CuAg3Zn2Ge2Se8 (C2) was studied in r2SCAN, where its average distance between Ag and its 4 nearest neighbours equals 2.610 Å and its average distance between Cu and its 4 nearest neighbours equals 2.430 Å.
Li3AgCd2Ge2Se6Te2 (No. 1) was studied in HSE06, where its average distance between Ag and its 4 nearest neighbours equals 2.675 Å.
Ag2BiF8 (No. 12) was studied in rev-vdW-DF2, where its average distance between Ag and its 4 nearest neighbours equals 2.042 Å.
Within r2SCAN, Cu2AgTaSSe3 (No. 8) is found to have an average distance between Ag and its 4 nearest neighbours of 2.638 Å and an average distance between Cu and its 4 nearest neighbours of 2.412 Å.
Within r2SCAN, NaAg5As2S8 (No. 6) is found to have an average distance between Ag and its 4 nearest neighbours of 2.559 Å and an average distance between Na and its 4 nearest neighbours of 2.759 Å.
CuAgHgSnS2Se2 (No. 1) was studied in r2SCAN, where its average distance between Ag and its 4 nearest neighbours equals 2.595 Å.
Within r2SCAN, CuAgP2Se2 (No. 26) is found to have an average distance between Ag and its 4 nearest neighbours of 2.570 Å.
CuAg3Bi2O8 (No. 2) was studied in PBEsol, where its average distance between Ag and its 4 nearest neighbours equals 2.062 Å.
Within r2SCAN, ordered AgAlS1.5Te0.5 (No. 5) is found to have an average distance between Ag and its 4 nearest neighbours of 2.640 Å.
Cu3AgZn2Ge2Se8 (No. 5) was studied in r2SCAN, where its average distance between Ag and its 4 nearest neighbours equals 2.578 Å and its average distance between Cu and its 4 nearest neighbours equals 2.403 Å.
Within HSE06, Sc2LiAgHf2Se8 (No. 44) is found to have an average distance between Ag and its 4 nearest neighbours of 2.601 Å.
Li3AgCu2P2S8 (No. 5) was studied in HSE06, where its average distance between Ag and its 4 nearest neighbours equals 2.518 Å and its average distance between Li and its 4 nearest neighbours equals 2.486 Å.